## Tl<sub>5</sub>I<sub>5</sub>Br [C2/m]
r2SCAN+rVV10 results
formation energy per atom: -0.64 eV atom⁻¹

## Ba<sub>2</sub>GaF<sub>8</sub> [P-1]
DFT (r2SCAN) results
formation energy per atom: -3.32 eV atom⁻¹

## Zn<sub>2</sub>GaO<sub>2</sub>N [Cmc2<sub>1</sub>]
DFT (r2SCAN) results
formation energy per atom: -1.30 eV atom⁻¹

## Y<sub>3</sub>Mg<sub>4</sub>Pd<sub>4</sub> [Immm]
DFT (r2SCAN) results
formation energy per atom: -0.65 eV atom⁻¹

## Zr<sub>6</sub>IrSn<sub>2</sub> [P-62m]
DFT (r2SCAN) results
formation energy per atom: -0.63 eV atom⁻¹

## Rh2InAl [P4/mmm]
DFT (r2SCAN) results
formation energy per atom: -0.82 eV atom⁻¹

## MgSc2HfS6 [R3]
DFT (r2SCAN) results
formation energy per atom: -1.93 eV atom⁻¹

## La<sub>2</sub>CoRhSi<sub>4</sub> [Amm2]
DFT (r2SCAN) results
formation energy per atom: -0.84 eV atom⁻¹

## PuSbSe [P4/nmm]
r2SCAN+rVV10 results
formation energy per atom: -1.40 eV atom⁻¹

## MnPt<sub>2</sub>Cu [P4/mmm]
DFT (r2SCAN) results
formation energy per atom: -0.47 eV atom⁻¹

## Cs2TiTa6O18 [P-3m1]
DFT (r2SCAN) results
formation energy per atom: -3.08 eV atom⁻¹

## SrNi<sub>12</sub>Si<sub>6</sub> [R-3m]
DFT (r2SCAN) results
formation energy per atom: -0.45 eV atom⁻¹

## Sr<sub>2</sub>Pd<sub>4</sub>ZnSi<sub>3</sub> [P-4m2]
DFT (r2SCAN) results
formation energy per atom: -0.73 eV atom⁻¹

## EuZnGeS4 [Fddd]
DFT (r2SCAN) results
formation energy per atom: -1.12 eV atom⁻¹

## RbGeClF<sub>2</sub> [P2<sub>1</sub>/m]
r2SCAN+rVV10 results
formation energy per atom: -2.29 eV atom⁻¹

## Tl<sub>3</sub>SrGa<sub>3</sub>I<sub>8</sub> [R-3m]
r2SCAN+rVV10 results
formation energy per atom: -0.77 eV atom⁻¹

## RbNaIrBr<sub>6</sub> [P312]
r2SCAN+rVV10 results
formation energy per atom: -0.94 eV atom⁻¹

## RbCaInBr<sub>6</sub> [P-31c]
r2SCAN+rVV10 results
formation energy per atom: -1.65 eV atom⁻¹

## Na4Ag3PbF12 [Im-3]
DFT (r2SCAN) results
formation energy per atom: -2.16 eV atom⁻¹

## Rb<sub>2</sub>Sn<sub>4</sub>O<sub>7</sub> [P-1]
DFT (r2SCAN) results
formation energy per atom: -1.71 eV atom⁻¹

## TlMgTiCl<sub>6</sub> [Cc]
r2SCAN+U+rVV10 results
formation energy per atom: -1.82 eV atom⁻¹

## WRu<sub>2</sub>Pt<sub>4</sub> [C2/m]
DFT (r2SCAN) results
formation energy per atom: -0.13 eV atom⁻¹

## Zr<sub>3</sub>Fe<sub>5</sub>P<sub>4</sub> [Pm]
DFT (r2SCAN) results
formation energy per atom: -0.81 eV atom⁻¹

## LaMgMnSi2 [I-4m2]
DFT (r2SCAN) results
formation energy per atom: -0.56 eV atom⁻¹

## CuPdRhS4 [Imma]
DFT (r2SCAN) results
formation energy per atom: -0.48 eV atom⁻¹

## MnAs<sub>2</sub>O<sub>7</sub> [P2<sub>1</sub>]
r2SCAN+U results
formation energy per atom: -1.47 eV atom⁻¹

## Ag3Au4Ge [I4/mmm]
DFT (r2SCAN) results
formation energy per atom: 0.02 eV atom⁻¹

## BaLaReN<sub>4</sub> [P2<sub>1</sub>/m]
DFT (r2SCAN) results
formation energy per atom: -1.10 eV atom⁻¹

## Cs2RhBr6 [Fm-3m]
r2SCAN+rVV10 results
formation energy per atom: -1.20 eV atom⁻¹

## BiAl2BO6 [C2/c]
DFT (r2SCAN) results
formation energy per atom: -2.56 eV atom⁻¹

## KTl<sub>2</sub>VCl<sub>5</sub> [Immm]
r2SCAN+U+rVV10 results
formation energy per atom: -1.52 eV atom⁻¹

## PbCdZnF<sub>6</sub> [P-31c]
DFT (r2SCAN) results
formation energy per atom: -2.51 eV atom⁻¹